Computed values

crystal, symmetry, system, functional, result
Nb2SC MAX phase, P63/mmc, "neutral C vacancy, 32-atom cell", GGA-PBEsol, mean outward relaxation of the nearest neighbours around the defect -0.029 angstrom; maximum host-atom displacement 0.057 angstrom
Cl2CuH4O4Pb2, "P4mm, tetragonal", -, GGA-PBEsol, maximum site-projected spin moment 0.615 Bohr magnetons